compound & case & functional & remark & Q_Bader of Mo (ground state) [e] & final-state Bader charge of Mo, including the core-hole charge [e] & difference between the highest and lowest initial-state Mo 3d5/2 shifts of like atoms [eV] \\
\hline
Mo(110) with half a monolayer of O adsorbed at three-fold hollows in a (2×1) pattern & surface Mo atom (bonded to O and 10 Mo, and to F of the adsorbate; 1.1 Å below the adsorbate-free surface's top heavy atom; one of 3 alike) beside intact adsorbed hexafluorobutadiene, adsorbed at an areal density of 0.89/nm² & r2SCAN on r2SCAN+rVV10 geometries & a bond of the surface opens & 0.54 & 0.10 & 0.11 \\